First-principles data

Within r2SCAN meta-GGA, W5Ta2Al (Pm) is found to have a DOS near EF (about ±0.4 eV) of 0.580 states/eV per atom, a G_VRH of 106.8 GPa, a Young's modulus (Voigt–Reuss–Hill average) of 281.6 GPa, a Poisson's ratio from the Hill-averaged bulk and shear moduli of 0.319, a polycrystalline P-wave velocity of 4.903 km s⁻¹ and a shear sound speed (polycrystalline) of 2.529 km s⁻¹.
A neutral vacant indium site (Vac_In) (8-fold site) in In5Ru4La9 (I4/mmm) (36-site supercell) was studied in DFT (PBEsol), where its DOS near EF (about ±0.4 eV) equals 0.874 states/eV per atom.
Within HSE06 hybrid DFT, Ta11Nb (C2/m) is found to have a DOS near EF (about ±0.4 eV) of 1.107 states/eV per atom.
Within v2-sregTM, substitutional tellurium on the sulfur site (Te_S) (next to 1 Ag, 2 In and 1 Sn) in Sn2In3AgS8 (R3m) (substituted fraction x = 1/16) is found to have a DOS near EF (about ±0.4 eV) of 0.097 states/eV per atom.
Within HSE06 hybrid DFT, a neutral vacant nickel site (Vac_Ni) in GaZnNi (Pmmm) (36-site supercell) is found to have a DOS near EF (about ±0.4 eV) of 0.284 states/eV per atom.
Within OFR2, Ga2Au2Ba (P4/nmm) is found to have a DOS near EF (about ±0.4 eV) of 0.545 states/eV per atom.
A neutral V vacancy in V3Ir4Al8 (Pm-3m) (30-atom cell) was studied in MS-PBEl, where its DOS near EF (about ±0.4 eV) equals 0.544 states/eV per atom, its spin polarization P close to the Fermi level equals 32.43 %, its total magnetic moment per cell equals 11.44 μ_B and its largest on-site spin moment equals 2.024 μ_B.
Within DFT (PBEsol), a neutral interstitial carbon atom (C_i) in NiCoScGe2 (I-4m2) (25-site supercell) is found to have a DOS near EF (about ±0.4 eV) of 0.686 states/eV per atom, a spin polarization P close to the Fermi level of -6.82 %, a total magnetic moment per cell of 4.209 μ_B and a largest on-site spin moment of 0.634 μ_B.
A neutral vacant strontium site (Vac_Sr) in SnIn2AgSr (I4mm) (25-site supercell) was studied in r2SCAN meta-GGA, where its DOS near EF (about ±0.4 eV) equals 0.298 states/eV per atom.
Within HSE06 hybrid DFT, substitutional titanium on the tin site (Ti_Sn) in L12 SnNi3 (Pm-3m) (25% Ti-doped) is found to have a DOS near EF (about ±0.4 eV) of 0.330 states/eV per atom.
In3AuPd12 (P4/mmm) was studied in BEEF-vdW, where its DOS near EF (about ±0.4 eV) equals 0.849 states/eV per atom.
Substitutional titanium on the yttrium site (Ti_Y) in InPdPtY (P63mc) (substituted fraction x = 1/8) was studied in r2SCAN+SOC, where its DOS near EF (about ±0.4 eV) equals 0.540 states/eV per atom.
Within r2SCAN meta-GGA, Ca11Sr (P4/mmm) is found to have a DOS near EF (about ±0.4 eV) of 1.068 states/eV per atom.
Within r2SCAN+SOC, a neutral vacant niobium site (Vac_Nb) in Nb2CSe2 (P-3m1) (35-site supercell) is found to have a DOS near EF (about ±0.4 eV) of 0.328 states/eV per atom.
Within r2SCAN meta-GGA, Y6AsBi4Sb (C2) is found to have a DOS near EF (about ±0.4 eV) of 0.127 states/eV per atom and a formation energy referenced to the C2/m phases of Y6AsSb5 and Y6AsBi5 of 1.395 meV atom⁻¹.
CuAl2-type CuIn2 (I4/mcm) was studied in r2SCAN meta-GGA, where its DOS near EF (about ±0.4 eV) equals 0.351 states/eV per atom.